Within DFT (r2SCAN), Co7 Fe8 Ni1 (P4/mmm) is found to have a net moment of 2.3 μB/atom.

Bi2 Cl1 Dy1 O4 (P4/mmm) (gap: G0W0, wavelength: 193, period: 100, width: 30, height: 150) was studied in r²SCAN with the gap of G0W0@r²SCAN, with independent particles, where its film's refractive index n at 193 nm equals 2.95 and its film's extinction coefficient k at 193 nm equals 1.04.

Bi5 Cs1 Ti3 (P6/mmm) was studied in r²SCAN+rVV10, where its volume equals 30 Å³/atom.

Within DFT (r2SCAN), Lu1 Os1 Si3 (I4mm) is found to have a calculated band gap of 0.0 eV.

Within DFT (r2SCAN), Au1 Ba2 La1 O6 (Pc) is found to have a density of 7.00 g/cm³, an energy above competing phases of 42 meV/atom and a cohesive energy of 5.08 eV/atom.

The (0001) surface of Y7Cu2P3S5 (P3m1) was studied in DFT (r2SCAN), where its surface energy equals 0.7 J/m2.

Within r²SCAN+rVV10, Cu4CdZnP16 (P-1) is found to have an energy of formation of -0.1 eV/atom.

KBaAu4 (P6/mmm) was studied in DFT (r2SCAN), where its phonon-limited resistivity at 300 K equals 20 μΩ cm.